[r²SCAN] orthorhombic Mo₆Nb₅Ti in Immm, neutral titanium on the molybdenum site (Ti_Mo) (next to 7 Nb and 1 Ti), supercell size: 24 atoms: average outward relaxation of the first-neighbor shell around the defect = 0.040 Å, greatest distance moved by any host atom = 0.052 Å
[vdW-DF2] Rh₈Ti, slab model of the (110) surface, approx. thickness: 11 Å, orientation: {100} (parent cubic basis), substitution: Pt for outermost Rh: electronic density of states near the Fermi level (within about 0.2 eV) = 1.063 states/eV per atom